Within r²SCAN, HfNb₅C₆ in No. 12 is found to have a shear modulus of 210 GPa and an E of 512 GPa.
Within r²SCAN, HP3-SiS₂(101) surface is found to have a surface formation energy of 0.76 J/m2.
ilmenite-type ZnSnO3 in R-3 (temperature: 300) was studied in GGA-PBEsol, where its c-axis lattice thermal conductivity at 300 K (BTE, PBEsol) equals 5.28 W m-1 K-1.
Mg2GaSbN4 in Pmn21 was studied in HSE06, where its κ_ph(300 K) along a from HSE06 Boltzmann transport calculations equals 77.44 W m-1 K-1, its lattice contribution to the thermal conductivity along b at 300 K (Boltzmann transport, HSE06 hybrid functional) equals 49.92 W m-1 K-1, its lattice thermal conductivity along the c axis at 300 K (BTE, HSE06) equals 63.84 W m-1 K-1, its phonon MFP at 50% of cumulative κ_L at 300 K from the HSE06 Boltzmann transport equation equals 344.2 nm, its direction-averaged LTC in the isotopically pure limit at 300 K (phonon BTE at the HSE06 level) equals 66.79 W m-1 K-1 and its τ_4ph⁻¹/τ_tot⁻¹ for heat-carrying phonons at T = 300 K (HSE06, Boltzmann equation) equals 2.4 %.
Within r²SCAN, Nb₄BeC₂ in No. 63 is found to have a shear modulus of 127 GPa and an E of 322 GPa.
Within r²SCAN, AsS2 in C2 is found to have a magnetization M of 0.00 μB/atom.
Within r²SCAN+DMFT at 600 K with a fixed double counting, paramagnetic, with an assumed rate for phonons, Zr₃TaCo₈ in No. 160 (remark: with mostly assumed scattering) is found to have a ρ_DMFT(600 K) of 56 micro-ohm cm and a Seebeck coefficient S at T = 600 K from dynamical mean-field theory of -6.9 uV/K.
Ga₈SbP₇ in No. 216 was studied in r²SCAN, where its D_calc equals 4.38 g/cm^3, its ΔE vs. competing phases equals 43 meV per atom and its energy of cohesion equals 3.51 eV atom⁻¹.
Within harmonic phonons in HSE06 (as a correction to r²SCAN's), mullite-type Al₅O₆(BO₃) is found to have an average phonon frequency (HSE06) of 539.5 cm⁻¹, a ZPE (HSE06) of 100.3 meV per atom, a HSE06 frequency of the lowest cell-doubling zone-boundary mode (imaginary modes shown as negative) of 90 cm⁻¹ and a maximum phonon frequency (HSE06) of 1456 cm⁻¹.
Within r²SCAN+U, BiMg2FeO6 in R3 is found to have a D_calc of 6.11 g/cm^3 and a ΔE vs. competing phases of 21 meV per atom.
Within r²SCAN+rVV10, CaY₂Ge₄O₁₂ in No. 67 is found to have a shear modulus of 62 GPa and an E of 159 GPa.
SrPdPtAs₂(001) surface in No. 14 was studied in r²SCAN+rVV10, where its surface formation energy equals 0.88 J/m2.